{"formula": "La₂AuP₂O", "sg": "C2/m", "case": "(110) surface plane, 4.0 Å slab", "xc": "vdW-DF-C09", "electron affinity [eV]": 2.74}
{"formula": "RhZn", "sg": "Pm-3m", "case": "(110) surface plane, 10.5 Å slab", "xc": "r2SCAN meta-GGA", "remark": "doubtful: the k-mesh, or the interpolation on it, may be too coarse", "density of states within about 0.2 eV of the Fermi level [states/eV per atom]": 0.722}
{"formula": "TaTi₂O₆", "sg": "P4₂/mnm", "xc": "HSE06 hybrid DFT", "net moment [μB per atom]": 0.11}
{"formula": "TiAl2", "sg": "Cmmm", "case": "Sb substituting for Al (site 1 of 3), 1 in 24", "xc": "PET-OMAD-S (machine-learned potential)", "substitution energy [eV]": 0.67}
{"formula": "CoPd₂", "sg": "Immm", "case": "(110) surface plane, 10.9 Å slab", "xc": "AM05", "density of states within about 0.2 eV of the Fermi level [states/eV per atom]": 1.198, "spin polarisation near the Fermi level [%]": -75.77, "largest spin moment on one atom [μB]": 2.100}
{"formula": "NbPt₁₂Zn₃", "sg": "P4/mmm", "case": "substitutional silver on the platinum site (Ag_Pt) (site 1 of 5), on 1 of 24 sublattice sites", "xc": "DFT (PBEsol)", "substitution energy [eV]": 1.30}
{"formula": "Sc₄Sn₂S₇N", "sg": "Fmm2", "case": "closely spaced dopants", "xc": "PET-MAD-S 1.6 (machine-learned potential)", "interaction energy of the pair (negative for attraction) [eV]": 1.379}
{"formula": "BaCa₃Ir", "sg": "R-3m", "xc": "HSE06 hybrid DFT", "density of states within about 0.4 eV of the Fermi level [states/eV per atom]": 0.617}
{"formula": "Ir₅Rh₄", "sg": "Immm", "xc": "HISS", "density of states within about 0.2 eV of the Fermi level [states/eV per atom]": 0.705}
{"formula": "EuAgSeF", "case": "(101) film, about 11 Å thick, with S for the outermost Se", "xc": "HSE12s", "net moment [μB per atom]": 1.75}
{"formula": "MnFeNiGa", "sg": "F-43m", "case": "(110) surface plane, 6.0 Å slab", "xc": "r2SCAN meta-GGA", "remark": "doubtful", "work function [eV]": 4.71}
{"formula": "KSbSSe", "sg": "Cm", "xc": "HSE06 hybrid DFT", "calculated band gap [eV]": 1.47}
{"formula": "CsO", "sg": "Cmce", "case": "substitutional sulfur on the oxygen site (S_O), on 1 of 16 sublattice sites", "xc": "HSE06 hybrid DFT", "calculated widest gap near the Fermi level [eV]": 3.059, "calculated gap between filled and empty levels [eV]": 3.059}
{"formula": "CsTlF₂", "sg": "C2/m", "case": "(001) surface plane, 10.8 Å slab", "xc": "HSE06 hybrid DFT", "calculated band gap [eV]": 4.58}
{"formula": "Bi₃InSe₆", "sg": "P2₁/m", "case": "substitutional bromine on the selenium site (Br_Se) (site 2 of 6), on 1 of 24 sublattice sites", "xc": "HSE06 hybrid DFT", "remark": "doubtful", "substitution energy [eV]": -0.16}
{"formula": "Zn₂VO₄", "sg": "C2/m", "case": "(100) surface plane, 15.2 Å slab", "xc": "DFT (PBEsol)", "work function [eV]": 4.45}
{"formula": "Pb₄CdTeS₄", "sg": "Immm", "xc": "r2SCAN meta-GGA", "volume [Å³ per atom]": 26.9}
{"formula": "MgNi₂O₄", "sg": "I4₁/amd", "case": "substitutional calcium on the magnesium site (Ca_Mg), on 1 of 4 sublattice sites", "xc": "r²SCAN+rVV10", "substitution energy [eV]": 0.01}
{"formula": "Ba₂MnPt₃Sn₄", "sg": "P-4m2", "xc": "BEEF-vdW", "density of states within about 0.4 eV of the Fermi level [states/eV per atom]": 0.571, "spin polarisation near the Fermi level [%]": -4.64, "largest spin moment on one atom [μB]": 3.714}
{"formula": "Zr2Nb3TaGe4", "sg": "Pm", "xc": "DFT (PBEsol)", "density of states within about 0.4 eV of the Fermi level [states/eV per atom]": 0.397, "energy of mixing from Zr5TaGe4 and Nb5TaGe4 in the P4/m structure [meV/atom]": -7.952}
{"formula": "SrTiSn3", "sg": "P63/mmc", "xc": "DFT (PBEsol)", "bulk modulus [GPa]": 62}
{"formula": "CaSnF6", "sg": "Fm-3m", "case": "(001) surface, 4.2 Å film", "xc": "HSE06 hybrid DFT", "surface energy [J/m²]": 0.35}
{"formula": "Hf3TaNb3C7", "sg": "Cm", "xc": "DFT-LDA", "density of states within about 0.4 eV of the Fermi level [states/eV per atom]": 0.286}
{"formula": "ZrNb₂C₃", "sg": "Immm", "case": "neutral carbon monovacancy (V_C) (site 1 of 2), 30-atom supercell, referenced to the pure elements", "xc": "r²SCAN+SOC", "remark": "doubtful: it includes the strain energy of another functional's geometry", "defect formation energy [eV]": 0.32}